DFT results

According to r²SCAN+rVV10, bis(ethylcyclopentadienyl)ruthenium adsorbed on a full inhibitor layer of ethanol (bound by EtOH → C2H5O* + ½ H2; 4.7 per nm²), less one molecule per cell, on clean Cu(111) surface (1.48 nm² periodic slab model) has a shortest adsorbate–surface H–Cu distance (H of the adsorbate, Cu of the surface) of 2.84 Å, a vertical distance of the precursor's Ru above the undisturbed layer's highest heavy atom of 2.4 Å and a net Bader charge of the adsorbed molecule of -0.01 e.